Calculated properties

When the reaction [C3H4F3S]* + HfCl4 → Cl* + [C3H4F3S]HfCl3 at a full inhibitor layer of CF3C2H4SH (bound by CF3C2H4SH + OH* → C3H4SF3* + H2O; 3.3 per nm²) on a-HfO2 with an OH site density of 6.7 sites/nm² (in-plane cell area 1.19 nm², pressure of the gas 10 Pa) is calculated with transition-state theory on r2SCAN+rVV10 (remark: not checked against measurements; from a constrained structure, not a true saddle; one patch of a glass that a learned potential made; the constraint may raise the top; the products lie above the transition state; with estimated vibrations), the log10 of the prefactor of the reaction from the adsorbed state in s⁻¹ at 250 °C is 13.1 and the log10 of the rate constant from the adsorbed state in s⁻¹ at 250 °C is 5.3. We ran transition-state theory on r2SCAN+rVV10 on the reaction CoCp2 → C10H9Co* + H* (by C-H scission; CoCp2 = bis(cyclopentadienyl)cobalt) at a full inhibitor layer of acetic acid (bound by AcOH → C2H3O2* + ½ H2; 7.6 per nm²) on clean Ru(0001) (in-plane cell area 1.57 nm², pressure of the gas 10 Pa) (remark: not checked against measurements; from a constrained structure, not a true saddle; the inhibitors move aside, over an unknown barrier; with estimated vibrations) and found that its log10 of the prefactor of the reaction from the adsorbed state in s⁻¹ at 250 °C is 11.7 and its log10 of the rate constant from the adsorbed state in s⁻¹ at 250 °C is -39.0. We ran transition-state theory on r2SCAN+rVV10 on the reaction HfCp(NMe2)3 → Hf(C5H5)(NMe2)2* + NMe2* (HfCp(NMe2)3 = (cyclopentadienyl)tris(dimethylamido)hafnium) at a full inhibitor layer of thiophene (bound by thiophene → C4H3S* + ½ H2; 4.7 per nm²) on clean Cu(111) (in-plane cell area 1.48 nm², pressure of the gas 10 Pa) (remark: not checked against measurements; from a constrained structure, not a true saddle; the inhibitors move aside, over an unknown barrier; with estimated vibrations) and found that its log10 of the prefactor of the reaction from the adsorbed state in s⁻¹ at 250 °C is 9.8 and its log10 of the rate constant from the adsorbed state in s⁻¹ at 250 °C is -26.3. When the reaction [C5H7N2]* + Ru(tmm)(CO)3 → [C5H7N2]Ru(tmm)(CO)2* + CO (Ru(tmm)(CO)3 = tricarbonyl(trimethylenemethane)ruthenium) at a full inhibitor layer of 1,3-dimethylimidazol-2-ylidene (bound by IMe → C5H7N2* + ½ H2; 3.4 per nm²), less one molecule per cell, on bare TiN(100) (1.78 nm² cell, gas at 10 Pa) is calculated with transition-state theory on r2SCAN+rVV10 (remark: not checked against measurements; from a constrained structure, not a true saddle; with estimated vibrations), the log10 of the prefactor of the reaction from the adsorbed state in s⁻¹ at 250 °C is 11.3 and the log10 of the rate constant from the adsorbed state in s⁻¹ at 250 °C is -24.9. We ran transition-state theory on r2SCAN+rVV10 on the reaction W-[C4H11Si]* + HfCl4 → W-HfCl3* + [C4H11Si]Cl at a full inhibitor layer of butylsilane (bound by SiH3(nBu) → SiC4H11* + ½ H2; 4.7 per nm²) on clean W(110) (in-plane cell area 1.48 nm², pressure of the gas 10 Pa) (remark: not checked against measurements; from a constrained structure, not a true saddle; with estimated vibrations) and found that its log10 of the prefactor of the reaction from the adsorbed state in s⁻¹ at 250 °C is 11.3 and its log10 of the rate constant from the adsorbed state in s⁻¹ at 250 °C is -18.3.